Formula & Space group & Functional & Volume [Å³/atom] \\
\hline
CsCuTe & P21/m & r2SCAN & 42.5 \\